Simulation summary

Calculations on PdTe2 (space group Pnnm, #58) with r2SCAN yield a total magnetic moment per atom of 0.00 μB per atom.
With r2SCAN, we obtain for BiLiRh (space group P63/mmc, #194) a total magnetic moment per atom of 0.00 μB per atom.
With r2SCAN+rVV10, we obtain for AuSbTe (space group C2/m, #12) a total magnetic moment per atom of 0.00 μB per atom.
With r2SCAN, we obtain for In2Ni3S2 (space group R-3m, #166) a total magnetic moment per atom of 0.00 μB per atom.